First-principles data

formula	system	functional	remark	result
Ce-doped polar orthorhombic ZrO₂ (Pca2₁) with Ce on 12.5% of cation sites	in-plane cell vectors of the polar phase's (111) plane scaled by -2% biaxial strain, own orientation of lowest energy, one special quasi-random Zr₂₈Ce₄O₆₄ cell	DFT-r2SCAN	not checked against measurements	theoretical bandgap (counting any defect levels) 2.34 eV
monoclinic (P21/c) ZrO2 with Ti on 12.5% of the cation sites	clamped to the polar phase's (111) plane at 0% biaxial strain, in its own lowest orientation, one quasi-random Zr28Ti4O64 cell	HSE06 on r2SCAN+rVV10 geometries	not checked against measurements; the monoclinic phase is strongly distorted	theoretical bandgap (counting any defect levels) 4.88 eV
wurtzite GaN with Ca on 16.7% of the cation sites and Hf on 16.7% of the cation sites	(0001) film at 0% biaxial strain, one quasi-random Ga32Ca8Hf8N48 cell, lowest unconstrained path found for polarization reversal in 48 formula units	HSE06 on r2SCAN+rVV10 geometries	-	theoretical bandgap (at the transition state) 2.46 eV
strontium- and tin-codoped wurtzite AlN, with 25% and 25% of cation sites occupied, respectively	cell and ions relaxed to zero stress, single Al₂₄Sr₁₂Sn₁₂N₄₈ SQS cell	HSE06 on r2SCAN+rVV10 geometries	this method missed its lab check	theoretical bandgap (counting any defect levels) 1.02 eV